Relaxed structures from a DFT study of these cases:
- an O vacancy with added S near the interface of HfO2/SiO2 on Si0.75Ge0.25(001) strained to Si
- an O vacancy near the interface of HfO2/SiO2 on Si0.75Ge0.25(001) strained to Si

They can include metastable forms and reference structures, such as a clean host or a free molecule. Learned potentials proposed many of the starting structures, and made any amorphous part.

A periodic cell (Ge22H4Hf33O129SSi100), relaxed in r2SCAN:
289
Lattice="10.8885 0 0 0 10.8885 0 1.0626 -0.3853 38.1647" pbc="T T T"
O 2.849 2.773 0.082
O 8.319 8.143 0.131
Si 4.054 3.872 0.223
Si 9.483 9.28 0.201
Si 1.599 1.758 0.329
Si 2.007 7.068 0.293
Si 4.081 9.398 0.283
Si 7.212 6.989 0.404
Si 7.509 1.812 0.487
Si 9.151 3.582 0.487
Ge 2.835 0.066 1.542
Si 0.253 8.148 1.499
Si 8.523 0.062 1.634
Si 5.685 2.785 1.608
Si 3.078 5.516 1.638
Ge 5.598 8.189 1.635
Ge 8.312 5.399 1.736
Ge 0.075 2.764 1.767
Si 4.304 1.385 2.938
Ge 1.567 4.22 2.997
Si 9.819 6.8 2.962
Si 1.529 9.53 2.971
Ge 7.032 9.624 2.97
Si 6.924 4.099 3.136
Si 4.344 6.813 3.111
Si 9.775 1.301 3.176
Ge 8.415 8.171 4.349
Si 5.625 0.051 4.373
Ge 2.943 2.746 4.358
Si 8.355 2.721 4.428
Si 0.213 5.517 4.434
Si 2.922 8.207 4.37
Si 0.268 -0.038 4.471
Si 5.659 5.48 4.516
Si 1.6 1.375 5.801
Si 6.987 1.375 5.757
Si 4.269 4.111 5.791
Si 9.746 4.104 5.777
Si 7.051 6.841 5.82
Si 1.579 6.86 5.758
Si 9.755 9.527 5.781
Si 4.298 9.556 5.766
Ge 8.369 0.013 7.142
Si 2.98 0.051 7.162
Si 0.221 2.74 7.157
Ge 5.623 2.722 7.151
Ge 2.916 5.489 7.168
Si 8.42 5.484 7.163
Si 5.67 8.204 7.166
Ge 11.086 8.154 7.176
Si 9.752 1.381 8.531
Ge 7.014 4.132 8.534
Si 4.33 6.83 8.547
Ge 1.592 9.576 8.544
Si 4.303 1.371 8.592
Si 1.553 4.106 8.553
Si 9.734 6.802 8.597
Si 7.021 9.544 8.565
Si 5.701 0.029 9.945
Si 11.059 0.01 9.911
Ge 8.372 2.719 9.947
Si 2.958 2.792 9.906
Si 5.646 5.474 9.942
Si 8.38 8.193 9.941
Si 11.097 5.445 9.951
Ge 2.984 8.187 9.965
Si 1.569 1.396 11.151
Si 9.715 4.112 11.308
Si 1.563 6.813 11.31
Si 7.003 6.835 11.28
Si 4.396 9.562 11.321
Si 9.718 9.553 11.349
Si 7.013 1.366 11.387
Si 4.321 4.117 11.352
Ge 2.974 0.11 12.537
Ge 11.066 2.648 12.572
Si 2.972 5.536 12.676
Ge 8.337 5.491 12.704
Si 11.112 8.179 12.682
Si 8.361 0.006 12.771
Si 5.672 2.741 12.768
Ge 5.725 8.174 12.774
Ge 1.582 4.076 13.885
Si 1.671 9.57 13.894
Si 4.315 1.336 14.103
Si 9.78 1.299 14.101
Si 9.76 6.847 14.088
Si 6.995 4.117 14.171
Si 4.234 6.886 14.167
Ge 7.099 9.555 14.332
Si 2.644 2.502 15.242
Si 10.937 5.207 15.244
Si 0.571 0.131 15.335
Si 8.717 2.972 15.335
Si 3.316 8.752 15.353
Si 5.106 10.406 15.403
Si 5.689 5.634 15.484
O 1.571 1.364 15.704
Si 8.437 8.002 15.666
O 9.836 4.094 15.806
H 0.823 5.815 16.345
O 2.98 3.28 16.617
S 6.916 6.918 16.643
O 8.142 2.219 16.666
H 5.336 -0.068 16.817
O 4.882 5.132 16.822
O 2.576 8.616 16.84
O 11.313 10.231 16.772
O 9.243 8.307 17.081
Si 1.402 9.329 17.726
O 6.368 3.453 18.098
O 10.044 5.963 18.134
Si 7.809 2.717 18.17
Si 2.5 3.347 18.154
O 0.981 3.946 18.242
Si 5.195 4.549 18.296
Si 9.917 7.563 18.37
O 11.396 8.208 18.479
O 9.135 3.545 18.644
O 2.607 1.866 18.753
Si 10.438 4.527 18.8
O 3.719 4.164 18.874
O 2.099 10.213 18.883
O 7.502 1.468 19.119
O 5.857 5.519 19.421
Si 2.065 0.711 19.716
O 9.065 7.798 19.762
O 11.415 1.145 20.038
O 6.618 10.078 20.137
Si 7.501 0.538 20.424
O 10.671 4.764 20.372
O 9.08 0.207 20.671
Si 6.337 5.17 20.936
O 2.919 0.586 21.073
Si 10.364 0.988 21.23
O 7.786 4.524 21.222
Si 9.185 7.995 21.372
Hf 5.96 8.792 21.455
O 5.248 4.142 21.599
O 6.34 6.65 21.628
O 7.017 1.234 21.792
O 3.223 5.754 21.827
O 10.337 8.954 21.797
O 10.02 2.401 22.034
Hf 9.675 4.446 21.979
O 4.112 8.231 22.045
O 9.288 6.57 22.203
O 7.824 8.555 22.177
O 2.813 3.142 22.346
O 1.517 7.687 22.331
Si 3.857 4.36 22.357
O 11.038 0.276 22.523
Si 2.984 7.18 22.536
O 5.38 10.265 22.736
Hf 3.12 1.034 22.982
O 11.257 4.8 23.299
Hf 0.673 9.23 23.313
Hf 7.554 6.626 23.458
O 2.567 9.947 23.467
Hf 6.55 0.851 23.686
O 4.879 1.961 23.75
O 1.561 1.813 23.919
O 3.815 4.6 24.014
O 6.443 5.006 23.972
Hf 10.41 1.538 24.125
O 8.383 1.982 24.149
O 8.831 4.859 24.088
O 3.324 7.202 24.211
O 5.859 7.608 24.18
Hf 1.818 3.83 24.335
Hf 4.422 9.185 24.282
O 11.43 7.823 24.839
Hf 10.401 6.024 24.884
O 8.697 7.436 24.925
O 10.61 10.603 24.906
Hf 5.019 5.923 25.139
O 6.194 10.147 25.052
O 3.692 0.344 25.221
Hf 7.479 3.604 25.165
O 10.968 3.076 25.425
O 1.354 5.479 25.621
O 6.562 1.671 25.701
Hf 4.522 2.201 25.891
O 2.694 3.01 26.062
O 5.569 4.013 26.087
Hf 2.135 7.312 26.171
O 3.696 8.769 26.187
O 6.673 6.273 26.481
O 3.737 6.017 26.666
O 8.581 9.76 26.675
O 9.758 5.987 26.757
Hf 6.798 -0.25 26.913
Hf 8.277 7.578 26.927
O 1.434 0.77 27.014
O 1.264 9.117 27.03
Hf 10.499 10.411 26.956
O 7.975 3.753 27.058
Hf 3 10.469 27.063
O 9.903 1.444 27.195
Hf 0.918 2.709 27.317
O 4.675 0.882 27.513
O 6.473 8.812 27.714
Hf 6.489 4.91 28.045
O 1.923 6.895 28.23
O 9.959 7.939 28.166
O 7.248 1.128 28.347
O 10.369 3.911 28.358
Hf 8.855 2.492 28.534
O 2.22 3.785 28.48
O 4.886 3.657 28.603
Hf 3.359 5.465 28.65
O 8.002 6.17 28.701
Hf 9.934 5.853 28.903
O 5.205 6.38 29.005
O 2.753 9.713 29.025
O 10.597 10.325 29.039
Hf 0.815 8.506 29.136
Hf 5.581 1.872 29.361
O 0.904 1.862 29.508
Hf 5.75 8.32 29.545
O 7.279 3.466 29.559
O 5.394 10.477 29.819
O 3.711 1.499 30.053
O 11.043 6.934 30.27
O 9.257 1.875 30.429
Hf 2.34 2.962 30.359
O 2.891 5.105 30.539
O 7.366 8.198 30.525
Hf 10.881 0.485 30.744
Hf 3.59 10.354 30.677
O 9.519 4.661 30.892
O 4.386 8.461 31.044
O 0.904 9.356 31.045
O 5.833 2.5 31.394
Hf 7.911 3.238 31.549
O 1.93 0.851 31.761
O 1.037 3.683 31.809
Si 10.558 4.498 32.11
Si 7.693 8.4 32.094
O 3.484 3.373 32.231
O 7.058 4.924 32.228
Hf 11.146 7.863 32.298
O 9.863 0.09 32.436
O 2.375 7.205 32.415
O 9.154 7.841 32.363
O 7.443 9.949 32.465
Hf 2.495 5.177 32.615
Si 4.816 2.595 32.67
O 7.787 1.702 32.786
O 11.216 5.807 32.777
O 6.482 7.586 32.911
O 3.197 9.831 32.856
O 4.247 1.11 33.042
Si 8.389 0.242 33.077
Si 2.734 0.469 33.147
O 4.708 5.936 33.096
Hf 4.038 7.944 33.114
O 9.738 3.58 33.21
Si 6.358 5.933 33.243
O 5.428 3.314 34.002
O 11.186 8.715 34.089
O 1.913 0.775 34.467
O 2.421 5.183 34.578
O 8.244 0.056 34.701
O 7.171 5.834 34.657
Si 9.963 3.428 34.871
O 3.399 7.598 34.972
O 11.492 2.879 35.208
O 8.773 2.499 35.412
O 9.624 4.907 35.413
O 9.246 7.464 35.396
O 3.474 2.541 35.481
Si 5.101 2.794 35.529
Si 10.746 8.131 35.52
Si 1.942 1.959 35.584
Si 8.476 6.055 35.612
Si 2.425 6.435 35.598
Si 7.79 1.232 35.711
O 6.178 1.56 35.666
O 11.806 6.965 35.883
O 5.44 3.79 36.779
O 10.81 9.208 36.767
O 1.851 1.272 37.049
O 2.84 5.864 37.067
O 7.867 5.979 37.116
O 8.117 0.768 37.215
H 5.799 9.587 37.243
H 10.713 3.636 37.336
O 4.032 7.913 37.969

A periodic cell (Ge22H4Hf33O129SSi100, charge +2), relaxed in r2SCAN:
289
Lattice="10.8885 0 0 0 10.8885 0 1.0626 -0.3853 38.1647" pbc="T T T"
O 2.851 2.816 0.082
O 8.319 8.183 0.128
Si 4.062 3.909 0.203
Si 9.488 9.315 0.183
Si 4.08 9.436 0.245
Si 1.607 1.793 0.319
Si 2.016 7.103 0.283
Si 7.219 7.021 0.388
Si 7.522 1.852 0.472
Si 9.162 3.624 0.461
Ge 2.847 0.104 1.517
Si 0.262 8.19 1.477
Si 8.54 0.106 1.615
Si 5.697 2.83 1.586
Si 3.097 5.559 1.622
Ge 5.599 8.232 1.6
Ge 0.08 2.808 1.747
Ge 8.326 5.438 1.718
Si 4.312 1.429 2.905
Si 9.831 6.846 2.934
Si 1.536 9.576 2.943
Ge 7.031 9.673 2.929
Ge 1.573 4.269 2.965
Si 6.932 4.147 3.113
Si 4.355 6.864 3.089
Si 9.783 1.35 3.156
Si 5.633 0.101 4.338
Ge 2.95 2.796 4.317
Ge 8.421 8.227 4.3
Si 2.929 8.258 4.34
Si 0.28 0.013 4.441
Si 8.363 2.772 4.402
Si 0.224 5.566 4.405
Si 5.673 5.535 4.49
Si 6.989 1.428 5.721
Si 4.272 4.163 5.748
Si 9.756 4.158 5.744
Si 1.586 6.912 5.724
Si 4.306 9.612 5.729
Si 9.751 9.585 5.737
Si 1.61 1.432 5.763
Si 7.074 6.904 5.776
Si 2.99 0.112 7.121
Ge 8.375 0.077 7.104
Si 0.235 2.797 7.118
Ge 5.623 2.777 7.109
Ge 2.927 5.542 7.128
Si 8.434 5.547 7.122
Ge 11.075 8.205 7.124
Si 5.692 8.267 7.113
Si 9.753 1.454 8.486
Si 1.563 4.163 8.515
Ge 7.012 4.204 8.475
Si 4.366 6.882 8.479
Ge 1.574 9.64 8.472
Si 7.023 9.614 8.525
Si 4.301 1.438 8.556
Si 9.744 6.859 8.565
Ge 2.993 8.239 9.842
Si 5.708 0.11 9.905
Si 11.059 0.078 9.854
Ge 8.384 2.824 9.89
Si 2.965 2.861 9.88
Si 5.656 5.53 9.904
Si 11.117 5.505 9.916
Si 8.373 8.252 9.891
Si 1.552 1.469 11.1
Si 1.653 6.85 11.224
Si 7.017 6.885 11.246
Si 4.33 9.644 11.208
Si 7.016 1.491 11.322
Si 4.339 4.183 11.334
Si 9.714 4.206 11.285
Si 9.729 9.597 11.275
Ge 2.953 0.183 12.479
Ge 11.05 2.715 12.528
Si 11.212 8.236 12.526
Si 8.39 0.126 12.644
Ge 5.575 8.173 12.629
Si 2.993 5.576 12.686
Ge 8.375 5.612 12.73
Si 5.696 2.848 12.773
Si 1.644 9.648 13.831
Ge 1.583 4.101 13.871
Si 4.262 1.445 14.036
Si 10.01 6.88 13.977
Ge 6.78 9.846 13.982
Si 9.75 1.383 14.056
Si 7.028 4.232 14.209
Si 4.226 6.956 14.216
O 9.421 8.038 15.082
Si 2.607 2.521 15.236
Si 0.504 0.186 15.272
Si 10.977 5.21 15.263
Si 7.874 8.361 15.316
Si 3.225 8.822 15.331
Si 8.717 3.022 15.355
Si 4.954 10.533 15.361
Si 5.741 5.752 15.567
O 1.536 1.378 15.712
O 9.839 4.141 15.837
H 0.842 5.813 16.384
O 3.036 3.246 16.619
H 5.422 -0.01 16.732
O 8.189 2.198 16.665
O 11.148 10.265 16.702
S 7.017 7.181 16.765
O 2.432 8.67 16.801
O 5.01 5.209 16.915
Si 1.239 9.379 17.647
O 6.498 3.472 18.122
Si 7.856 2.6 18.201
Si 2.614 3.205 18.176
O 10.136 5.732 18.218
O 1.087 3.785 18.34
O 11.126 8.197 18.256
Si 5.292 4.52 18.358
O 2.696 1.696 18.71
O 9.243 3.306 18.734
Si 10.127 7.164 18.847
O 3.834 4.024 18.885
Si 10.54 4.258 18.931
O 1.844 10.14 18.918
O 7.435 1.34 19.088
O 5.91 5.509 19.478
Si 2.046 0.648 19.747
O 9.065 7.56 19.936
O 0.571 1.243 20.102
O 6.692 9.937 20.169
Si 7.529 0.433 20.427
O 10.717 4.707 20.453
O 9.138 0.192 20.591
Si 6.392 5.145 20.999
O 2.921 0.46 21.07
O 7.842 4.483 21.227
Si 10.375 0.974 21.256
O 5.29 4.12 21.629
Si 9.191 7.949 21.57
Hf 5.966 8.736 21.551
O 6.439 6.623 21.683
O 10.398 8.901 21.734
O 7.066 1.113 21.804
O 3.214 5.674 21.839
O 4.114 8.13 21.92
O 10.01 2.363 22.073
Hf 9.682 4.378 22.093
O 2.873 3.051 22.328
O 1.529 7.631 22.318
O 7.86 8.549 22.316
Si 3.879 4.297 22.373
O 9.334 6.529 22.36
O 11.004 0.214 22.537
Si 3.001 7.123 22.523
O 5.334 10.229 22.772
Hf 3.165 0.97 22.987
O 11.284 4.744 23.331
Hf 0.707 9.178 23.329
O 2.586 9.875 23.47
Hf 7.557 6.587 23.581
Hf 6.577 0.784 23.722
O 4.911 1.903 23.768
O 1.585 1.742 23.903
O 3.823 4.539 24.026
O 6.456 4.951 23.992
O 8.85 4.787 24.139
Hf 10.432 1.462 24.185
O 8.403 1.912 24.173
O 3.351 7.172 24.195
O 5.854 7.58 24.188
Hf 1.837 3.76 24.367
Hf 4.418 9.161 24.365
O 11.462 7.768 24.839
Hf 10.424 5.977 24.927
O 10.647 10.521 24.927
O 8.734 7.406 24.987
O 6.217 10.094 25.074
O 3.708 0.272 25.226
Hf 7.478 3.535 25.201
Hf 5.015 5.862 25.16
O 11.001 3.011 25.442
O 1.378 5.423 25.641
O 6.578 1.613 25.724
Hf 4.536 2.141 25.912
O 2.712 2.947 26.078
O 5.57 3.953 26.096
Hf 2.145 7.257 26.207
O 3.708 8.713 26.237
O 6.694 6.217 26.469
O 3.749 5.969 26.679
O 8.588 9.723 26.703
O 9.797 5.944 26.794
O 1.443 0.718 27.025
Hf 8.29 7.544 26.985
Hf 10.504 10.357 26.995
Hf 6.805 10.59 26.956
O 7.989 3.708 27.074
O 1.273 9.063 27.051
Hf 2.999 10.42 27.109
O 9.909 1.397 27.195
Hf 0.935 2.658 27.361
O 4.684 0.829 27.523
O 6.49 8.752 27.729
Hf 6.507 4.871 28.068
O 9.967 7.907 28.194
O 1.941 6.849 28.251
O 7.26 1.085 28.369
O 10.383 3.862 28.374
O 2.243 3.738 28.497
Hf 8.872 2.441 28.557
O 4.904 3.619 28.615
Hf 3.38 5.417 28.681
O 8.016 6.135 28.712
Hf 9.951 5.801 28.938
O 5.226 6.335 29.014
O 2.755 9.679 29.051
O 10.61 10.288 29.059
Hf 0.829 8.463 29.166
Hf 5.595 1.839 29.385
O 0.918 1.818 29.51
O 7.3 3.432 29.567
Hf 5.763 8.277 29.571
O 5.408 10.434 29.821
O 3.727 1.463 30.063
O 11.065 6.888 30.286
O 9.275 1.842 30.447
Hf 2.347 2.919 30.384
O 7.385 8.166 30.537
O 2.902 5.062 30.556
Hf 3.611 10.321 30.699
Hf 10.895 0.446 30.773
O 9.533 4.636 30.89
O 4.392 8.424 31.052
O 0.906 9.319 31.065
O 5.843 2.474 31.399
Hf 7.922 3.211 31.57
O 1.942 0.823 31.768
O 1.041 3.647 31.82
Si 10.566 4.471 32.115
Si 7.705 8.366 32.11
O 3.487 3.335 32.245
O 7.062 4.898 32.228
Hf 11.156 7.827 32.321
O 2.386 7.17 32.427
O 9.164 7.8 32.379
O 9.87 0.062 32.455
O 7.455 9.914 32.481
Hf 2.505 5.145 32.639
Si 4.827 2.564 32.677
O 7.788 1.669 32.793
O 11.226 5.773 32.792
O 6.482 7.555 32.913
O 3.206 9.802 32.861
O 4.264 1.075 33.043
Si 8.393 0.211 33.093
O 4.711 5.903 33.11
Hf 4.047 7.913 33.13
Si 2.747 0.441 33.158
O 9.727 3.558 33.204
Si 6.362 5.902 33.249
O 5.444 3.294 33.997
O 11.203 8.704 34.091
O 1.924 0.757 34.474
O 2.418 5.167 34.599
O 8.242 0.039 34.717
O 7.181 5.812 34.658
Si 9.962 3.415 34.867
O 3.402 7.582 34.981
O 11.492 2.866 35.195
O 8.77 2.492 35.413
O 9.633 4.898 35.406
O 9.255 7.46 35.393
O 3.479 2.538 35.474
Si 5.106 2.79 35.527
Si 10.752 8.13 35.521
Si 1.947 1.956 35.576
Si 8.488 6.047 35.605
Si 2.422 6.426 35.609
Si 7.788 1.225 35.715
O 6.176 1.553 35.681
O 11.808 6.965 35.901
O 5.445 3.808 36.76
O 10.815 9.226 36.752
O 1.854 1.286 37.049
O 2.845 5.867 37.081
O 7.882 5.986 37.113
O 8.12 0.774 37.223
H 5.794 9.626 37.206
H 10.736 3.687 37.318
O 4.026 7.952 37.945

A periodic cell (Ge22H4Hf33O129SSi100, charge +1, net moment 1 μB), relaxed in r2SCAN:
289
Lattice="10.8885 0 0 0 10.8885 0 1.0626 -0.3853 38.1647" pbc="T T T"
O 2.836 2.769 0.101
O 8.306 8.136 0.145
Si 4.044 3.864 0.204
Si 9.471 9.271 0.18
Si 4.063 9.387 0.237
Si 1.588 1.749 0.311
Si 1.993 7.049 0.273
Si 7.203 6.974 0.38
Si 7.5 1.799 0.461
Si 9.143 3.569 0.451
Ge 2.825 0.05 1.519
Si 0.242 8.137 1.479
Si 8.51 0.053 1.62
Si 5.678 2.775 1.589
Si 3.066 5.506 1.629
Ge 5.578 8.182 1.604
Ge 8.304 5.378 1.714
Ge 0.054 2.755 1.753
Si 4.289 1.373 2.899
Si 9.806 6.785 2.921
Si 1.513 9.521 2.941
Ge 7.007 9.614 2.93
Ge 1.548 4.21 2.963
Si 6.911 4.09 3.11
Si 4.329 6.811 3.085
Si 9.756 1.294 3.156
Si 5.601 0.039 4.348
Ge 2.923 2.73 4.329
Si 2.9 8.201 4.346
Ge 8.391 8.152 4.31
Si 8.334 2.713 4.409
Si 0.186 5.5 4.411
Si 0.251 10.84 4.443
Si 5.645 5.475 4.486
Si 6.96 1.363 5.719
Si 4.249 4.103 5.739
Si 1.553 6.847 5.715
Si 4.272 9.549 5.736
Si 9.722 9.513 5.724
Si 1.578 1.365 5.769
Si 9.724 4.092 5.751
Si 7.038 6.83 5.787
Si 2.95 0.041 7.138
Ge 8.338 -0.009 7.1
Si 0.2 2.727 7.129
Ge 5.592 2.713 7.113
Ge 2.894 5.471 7.125
Si 8.397 5.466 7.143
Ge 11.039 8.138 7.126
Si 5.652 8.197 7.127
Si 9.717 1.359 8.474
Si 1.537 4.097 8.511
Ge 6.982 4.11 8.496
Si 4.317 6.811 8.482
Si 6.987 9.541 8.53
Ge 1.531 9.56 8.478
Si 4.273 1.374 8.555
Si 9.705 6.796 8.564
Si 5.67 0.04 9.908
Si 11.007 -0.01 9.87
Ge 8.332 2.673 9.906
Si 2.933 2.791 9.883
Si 11.09 5.441 9.904
Si 5.617 5.457 9.905
Ge 2.938 8.166 9.863
Si 8.332 8.179 9.905
Si 1.523 1.382 11.084
Si 9.683 4.095 11.206
Si 6.951 6.828 11.242
Si 4.303 9.565 11.195
Si 4.308 4.11 11.334
Si 1.587 6.792 11.253
Si 9.663 9.534 11.309
Si 6.978 1.347 11.39
Ge 2.927 0.106 12.479
Ge 11.01 2.632 12.494
Ge 8.335 5.462 12.614
Ge 5.554 8.17 12.642
Si 11.126 8.177 12.571
Si 2.975 5.526 12.679
Si 8.292 -0.056 12.781
Si 5.665 2.765 12.781
Ge 1.587 3.999 13.796
Si 1.6 9.596 13.831
Si 9.906 6.702 13.903
Si 4.262 1.336 14.04
Si 9.712 1.319 14.024
Si 7.006 4.182 14.166
Si 4.206 6.91 14.187
Ge 6.832 9.508 14.218
O 9.152 7.502 15.127
Si 2.625 2.482 15.2
Si 10.998 5.123 15.172
Si 0.491 0.192 15.253
Si 8.704 2.978 15.319
Si 5.989 5.966 15.436
Si 3.162 8.763 15.352
Si 4.953 10.424 15.367
O 1.534 1.372 15.702
Si 7.635 7.774 15.653
O 9.846 4.083 15.765
H 0.821 5.808 16.271
O 3.041 3.338 16.511
O 11.085 10.275 16.645
O 8.189 2.192 16.65
H 5.302 -0.057 16.757
O 2.336 8.648 16.796
O 5.372 5.608 16.916
Si 1.143 9.397 17.647
S 7.877 8.31 17.695
O 6.514 3.559 18.025
Si 2.625 3.43 18.078
Si 7.889 2.709 18.164
O 1.102 4.034 18.227
O 10.018 5.921 18.151
Si 5.41 4.717 18.265
O 11.03 8.316 18.319
Si 9.673 7.458 18.534
O 9.263 3.463 18.628
O 2.709 1.945 18.693
O 3.885 4.29 18.67
Si 10.519 4.504 18.814
O 1.855 10.319 18.771
O 7.495 1.499 19.136
O 6.014 5.561 19.5
Si 2.063 0.802 19.632
O 0.589 1.371 20.037
O 9.149 7.558 20.069
O 6.755 10.059 20.203
Si 7.589 0.556 20.444
O 10.722 4.747 20.387
O 9.19 0.286 20.638
O 2.95 0.572 20.957
Si 6.422 5.169 21.02
Si 10.459 1.066 21.235
O 7.874 4.534 21.297
Hf 6.045 8.767 21.5
O 5.297 4.142 21.61
Si 9.249 7.962 21.617
O 6.419 6.631 21.734
O 7.106 1.235 21.819
O 3.254 5.749 21.836
O 10.331 9.029 21.926
Hf 9.758 4.464 22.031
O 4.189 8.202 22.043
O 10.069 2.427 22.102
O 2.859 3.129 22.283
O 1.577 7.729 22.307
O 7.862 8.519 22.345
Si 3.89 4.352 22.35
O 11.195 0.328 22.48
O 9.423 6.57 22.476
Si 3.032 7.184 22.54
O 5.455 10.234 22.75
Hf 3.145 1.042 22.88
O 11.321 4.794 23.336
Hf 0.766 9.26 23.347
O 2.665 9.969 23.438
Hf 7.569 6.594 23.588
Hf 6.601 0.825 23.7
O 4.891 1.898 23.734
O 1.655 1.817 23.938
O 3.848 4.563 24.013
O 6.468 4.95 24.014
Hf 10.479 1.541 24.134
O 8.443 1.933 24.198
O 8.871 4.812 24.178
O 3.351 7.192 24.216
O 5.877 7.572 24.267
Hf 4.468 9.185 24.324
Hf 1.869 3.824 24.379
O 11.491 7.828 24.842
Hf 10.433 6.037 24.898
O 10.685 10.599 24.899
O 8.733 7.438 25.009
O 6.251 10.118 25.066
Hf 7.516 3.562 25.205
Hf 5.034 5.876 25.177
O 3.748 0.283 25.282
O 11.023 3.043 25.444
O 1.379 5.468 25.648
O 6.579 1.642 25.704
Hf 4.537 2.154 25.882
O 2.734 3.004 26.102
O 5.589 3.969 26.13
Hf 2.165 7.295 26.198
O 3.728 8.737 26.22
O 6.71 6.232 26.502
O 3.756 5.986 26.691
O 8.629 9.749 26.701
O 9.814 5.977 26.788
Hf 6.849 -0.272 26.927
O 1.479 0.75 27.038
Hf 8.307 7.559 26.985
Hf 10.544 10.403 26.964
O 8.004 3.722 27.096
O 1.293 9.095 27.056
Hf 3.041 10.444 27.102
O 9.94 1.428 27.21
Hf 0.953 2.687 27.343
O 4.699 0.891 27.547
O 6.512 8.794 27.731
Hf 6.516 4.884 28.074
O 9.978 7.916 28.217
O 1.951 6.876 28.256
O 7.277 1.105 28.362
O 10.4 3.881 28.38
O 2.242 3.768 28.509
Hf 8.888 2.464 28.555
O 4.902 3.662 28.664
Hf 3.39 5.443 28.679
O 8.034 6.133 28.729
Hf 9.969 5.821 28.921
O 5.23 6.371 29.021
O 10.63 10.309 29.044
O 2.779 9.681 29.061
Hf 0.839 8.481 29.156
Hf 5.6 1.857 29.365
O 0.927 1.836 29.527
O 7.301 3.43 29.579
Hf 5.771 8.304 29.558
O 5.417 10.451 29.831
O 3.736 1.475 30.08
O 11.077 6.9 30.297
Hf 2.362 2.935 30.375
O 9.278 1.846 30.456
O 7.389 8.169 30.533
O 2.907 5.088 30.565
Hf 3.622 10.334 30.699
Hf 10.9 0.457 30.758
O 9.533 4.632 30.904
O 4.415 8.438 31.071
O 0.906 9.33 31.064
O 5.853 2.467 31.41
Hf 7.926 3.206 31.561
O 1.948 0.822 31.775
O 1.052 3.654 31.825
Si 10.572 4.47 32.118
Si 7.706 8.37 32.103
O 3.495 3.345 32.247
O 7.067 4.896 32.23
Hf 11.154 7.828 32.297
O 2.384 7.18 32.433
O 9.163 7.807 32.387
O 9.879 0.06 32.452
O 7.454 9.919 32.473
Hf 2.504 5.151 32.62
Si 4.829 2.566 32.674
O 7.8 1.674 32.812
O 11.225 5.775 32.799
O 6.492 7.557 32.918
O 3.214 9.803 32.879
Si 8.402 0.21 33.081
O 4.261 1.086 33.067
O 4.715 5.907 33.107
Hf 4.05 7.916 33.119
Si 2.748 0.44 33.159
O 9.745 3.55 33.217
Si 6.364 5.904 33.239
O 5.439 3.294 34.005
O 11.204 8.691 34.093
O 1.918 0.748 34.476
O 2.421 5.149 34.591
O 8.25 0.021 34.709
O 7.176 5.803 34.656
Si 9.964 3.401 34.868
O 3.41 7.569 34.99
O 11.493 2.858 35.215
O 8.78 2.472 35.431
O 9.629 4.878 35.423
O 9.255 7.439 35.405
O 3.477 2.519 35.497
Si 5.104 2.772 35.52
Si 10.755 8.106 35.511
Si 1.944 1.942 35.574
Si 8.482 6.028 35.596
Si 2.427 6.409 35.593
Si 7.79 1.205 35.699
O 6.178 1.539 35.679
O 11.815 6.95 35.909
O 5.436 3.775 36.774
O 10.801 9.195 36.759
O 1.841 1.258 37.046
O 2.836 5.825 37.069
O 7.864 5.958 37.105
O 8.104 0.733 37.211
H 5.774 9.573 37.195
H 10.73 3.638 37.318
O 4.01 7.899 37.957
